DFT results

the Σ27 (115)[1-10] symmetric tilt grain boundary in rock-salt TiN by r2SCAN meta-GGA → minimum N-N internuclear distance 2.82 angstrom, nearest-neighbor N-Ti distance (shortest) 1.87 angstrom, minimum Ti-Ti internuclear distance 2.86 angstrom
(31-42) twin boundary of TaN with the WC structure by r2SCAN meta-GGA (remark: a lower structure may exist) → minimum N-N internuclear distance 2.68 angstrom, nearest-neighbor N-Ta distance (shortest) 1.94 angstrom, minimum Ta-Ta internuclear distance 2.68 angstrom